formula, system, theory, remark, standard deviation of the initial-state In 1s core-level shift across atoms [eV], most negative In 1s core-level binding-energy shift from the average (initial-state approximation) [eV], "initial-state EB,max − ⟨EB⟩ for the In 1s level of these atoms [eV]"
"In-Ga-Zn oxide (amorphous, 1:2:1 metal atomic ratio)", "18 In atoms, defect-free, melt-quenched sample 7", r2SCAN meta-GGA, not checked against measurements; a learned potential made the glass, 0.36, -0.48, 0.70